Simulation summary

Compound, Space group, Functional, Rigidity modulus [GPa], Tensile modulus [GPa]
NbZr2, No. 129, r2SCAN, 26, 73
O7Ti4, No. 1, r2SCAN+U, 83, 218